Simulation summary

The (O_i + O_i) complex in sapphire (Al2O3) (charge +1, spin 1/2, about C1 symmetry, nucleus: Al with 5 O at 1.77 to 2.11 Å, 2.48 Å from the atom with the most spin) was studied in r2SCAN on HSE06 geometries (remark: the isotropic part lacks core polarization), where its a_iso(²⁷Al) equals -2.52 MHz and its axial part b of the aluminum-27 hyperfine interaction (A∥ = A_iso + 2b) equals 0.79 MHz. Within r2SCAN on HSE06 geometries, N on Al's site in wurtzite AlN (P63mc) (charge +1, spin 1/2, about Cs symmetry, nucleus: Al with 4 N at 1.85 to 1.98 Å, 2.8 Å from the atom with the most spin, mean of 2 alike) (remark: the isotropic part lacks core polarization) is found to have an a_iso(²⁷Al) of 35.8 MHz and an axial part b of the aluminum-27 hyperfine interaction (A∥ = A_iso + 2b) of 3.30 MHz.